Calculated properties

With r²SCAN, we obtain for AlAs4CuSi2 (I-4) a density of 4.40 g/cm³, a decomposition energy (negative if stable) of -5 meV atom⁻¹ and a cohesive energy of 3.78 eV per atom.

With r²SCAN, we obtain for tetragonal BLiO2 a density of 2.90 g/cm³, a decomposition energy (negative if stable) of -25 meV atom⁻¹ and a cohesive energy of 5.92 eV per atom. In experiments on BLiO2 (P21/c), the density is 2.18 g/cm³.

With PBEsol, we obtain for BeIrSi (F-43m) a density of 9.22 g/cm³ and a density of states at the Fermi energy of 0.39 per eV per atom.

With r²SCAN, we obtain for AlF6Li3 (R3) a density of 2.92 g/cm³ and a cohesive energy of 4.83 eV per atom.

Calculations on Ga2Y (P6/mmm) with PBEsol yield a density of 6.26 g/cm³ and a density of states at the Fermi energy of 0.40 per eV per atom.

With r²SCAN, we obtain for F3LiMg (Pna21) a density of 3.01 g/cm³ and a cohesive energy of 4.72 eV per atom.

Calculations on CaNH (Pnma) with r²SCAN yield a density of 2.70 g/cm³, a decomposition energy (negative if stable) of -128 meV atom⁻¹ and a cohesive energy of 4.00 eV per atom.

With r²SCAN, we obtain for AcBiSb2O8 (P2) a density of 7.79 g/cm³ and a cohesive energy of 4.78 eV per atom.

With r2SCAN+rVV10, we obtain for KNaTe (P4/nmm) a density of 3.07 g/cm³, a decomposition energy (negative if stable) of 12 meV atom⁻¹ and a cohesive energy of 2.71 eV per atom.

With r²SCAN, we obtain for PtTlAs (P213) a density of 11.87 g/cm³, a decomposition energy (negative if stable) of 141 meV atom⁻¹, a cohesive energy of 3.76 eV per atom and a density of states at the Fermi energy of 0.502 per eV per atom.

With PBEsol, we obtain for Au2Sr (P6/mmm) a density of 10.85 g/cm³ and a density of states at the Fermi energy of 0.30 per eV per atom.

Calculations on I3Sc2Se3Y (Pmmn) with r2SCAN+rVV10 yield a density of 4.53 g/cm³, a decomposition energy (negative if stable) of 24 meV atom⁻¹ and a cohesive energy of 4.60 eV per atom.

With r²SCAN, we obtain for O4RbTlW (C2) a density of 6.20 g/cm³, a decomposition energy (negative if stable) of -8 meV atom⁻¹ and a cohesive energy of 5.24 eV per atom.

Calculations on LiSe2Y (R3m) with r2SCAN+rVV10 yield a density of 4.32 g/cm³, a decomposition energy (negative if stable) of 29 meV atom⁻¹ and a cohesive energy of 4.78 eV per atom.

Calculations on TiS3 (P21/m) with r2SCAN+rVV10 yield a density of 3.22 g/cm³, a decomposition energy (negative if stable) of -25 meV atom⁻¹ and a cohesive energy of 4.70 eV per atom. Experiment gives TiS3 (P21/m) a density of 3.25 g/cm³ (x-ray).

Calculations on CaGaSn (P63/mmc) with r²SCAN yield a density of 4.95 g/cm³, a decomposition energy (negative if stable) of -21 meV atom⁻¹, a cohesive energy of 3.32 eV per atom and a density of states at the Fermi energy of 0.10 per eV per atom.